Calculated properties

Compound  Symmetry  Case  Method  Result
KBaMnO4  Pnma  calculated at 300 K  r2SCAN+U  lattice thermal conductivity within one 100 nm grain (a) 0.73 W/(m K); lattice thermal conductivity within one 100 nm grain (b) 0.72 W/(m K); lattice thermal conductivity within one 100 nm grain (c) 0.66 W/(m K)
In3CrO6  R-3  -  r2SCAN+U  nearest neighbours (Cr–O) 1.99 Å; nearest neighbours (In–O) 2.13 Å
orthorhombic beryllium silicon nitride  -  n-type carriers  PBEsol on HSE06 bands  drift mobility at 300 K 660 cm²/(V s); weighted mobility at 300 K 440 cm²/(V s); diffusion coefficient at 300 K 17 cm²/s; momentum relaxation time at 300 K 170 fs; acoustic branches share of resistance to nearest 5 percent 15; conductivity mass at 300 K 0.47 m_e
ScTaSi2O8  I-4m2  -  r²SCAN  vibrational free energy (50 K) 90 meV/atom; vibrational free energy (100 K) 90 meV/atom; vibrational free energy (200 K) 84 meV/atom; vibrational free energy (298 K) 73 meV/atom; vibrational free energy (600 K) 7 meV/atom; vibrational free energy (1000 K) -133 meV/atom